Computed values

a-InGaZnO4 obtained at a quenching rate of 270 K ps⁻¹, O atom (bonded to 2 In and 1 Ga at 1.84 to 2.21 Å), sample 2, generated by quenching, no defect introduced | LAK on r2SCAN geometries (remark: such values missed their lab check; a learned potential made the glass) | nuclear quadrupole coupling constant C_Q of ¹⁷O 3.01 MHz